r²SCAN+rVV10 run on AuAlSe2 (#84), at 600 K finished: wavenumber below which vibrational modes carry 50% of the heat current = 31 1/cm, wavenumber below which vibrational modes carry 90% of the heat current = 146 1/cm
r2SCAN run on ErBiSe3 (#11) finished: valence band edge slope dE_v/dT at 300 K with fixed lattice parameters = 0.15 meV/K, zero-point renormalization of the valence band maximum at fixed lattice parameters = 46 meV, fixed-lattice ΔE_VBM(300 K) = 77 meV
r²SCAN+U run on Sr2AlVO5 (#46), at 600 K finished: wavenumber below which vibrational modes carry 50% of the heat current = 65 1/cm, wavenumber below which vibrational modes carry 90% of the heat current = 397 1/cm
r2SCAN run on euclase (BeAlSiO4(OH)) finished: maximum phonon frequency = 3735 1/cm, centroid of the phonon DOS = 680 1/cm, Debye temperature from the mean phonon frequency = 1305 K, largest gap in the phonon spectrum = 2596 1/cm, vibrational energy at 0 K = 126.5 meV/atom, specific isochoric heat capacity c_v at T = 298 K = 0.859 kJ/(kg K)
HSE06 + SOC run on macedonite (lead(II) titanate), mobile holes (h⁺) finished: absolute Seebeck coefficient S(T = 300 K) at doping level N = 1e+18 cm⁻³ = 486 μV K⁻¹, absolute Seebeck coefficient S(T = 300 K) at doping level N = 1e+19 cm⁻³ = 290 μV K⁻¹, absolute Seebeck coefficient S(T = 300 K) at doping level N = 1e+20 cm⁻³ = 115 μV K⁻¹, absolute Seebeck coefficient S(T = 300 K) at doping level N = 1e+21 cm⁻³ = 29 μV K⁻¹
r²SCAN+U and HSE06 run on Ca3Cr2O8 (C2) finished: largest longitudinal component of the piezoelectric stress tensor in any direction = 0.83 C/m2, largest longitudinal piezoelectric modulus d = 12.1 pC/N, largest shear component of the piezoelectric strain tensor = 22.6 pC/N, magnitude of the hydrostatic piezoelectric coefficient d_h = 1.3 pC/N, max. longitudinal piezo voltage constant g = 52.7 mV m/N, maximum k_t² = 2.1 %
r2SCAN run on AgZn2AlS4 (I-42m) finished: band center of the strongest IR absorption = 431 1/cm, infrared intensity I_IR of the strongest IR-active phonon = 813 km/mol, total infrared intensity = 2559 km/mol, max. polar LO freq. = 483 1/cm
r²SCAN+rVV10 run on BaSb3 (C2/m) finished: maximum phonon frequency = 170 1/cm, centroid of the phonon DOS = 97 1/cm, Debye temperature from the mean phonon frequency = 185 K, largest gap in the phonon spectrum = 18 1/cm, vibrational energy at 0 K = 18.0 meV/atom, specific isochoric heat capacity c_v at T = 298 K = 0.194 kJ/(kg K)
r²SCAN+rVV10 run on mackinawite (iron monosulfide), at 600 K finished: median phonon mean free path for heat conduction = 17 nm, median v_g (heat carriers) = 2.8 km/s, median relaxation time of heat-carrying phonons = 6.0 ps
r2SCAN run on LaYO3 (lanthanum yttriate) (#73) finished: single-axis rms displacement u_rms (La, 298 K) = 0.071 Å, single-axis rms displacement u_rms (Y, 298 K) = 0.067 Å, single-axis rms displacement u_rms (O, 298 K) = 0.084 Å
r2SCAN run on Sr2GaNbO6 (#87) finished: band center of the strongest IR absorption = 238 1/cm, infrared intensity I_IR of the strongest IR-active phonon = 3296 km/mol, total infrared intensity = 11531 km/mol, max. polar LO freq. = 759 1/cm
r2SCAN run on Hf2TiPt4Sb4 (I-42m) (remark: signs depend on the cell's orientation) finished: electronic contribution to the Pockels coefficient r41 = 2.21 pm/V, electronic contribution to the Pockels coefficient r63 = 2.10 pm/V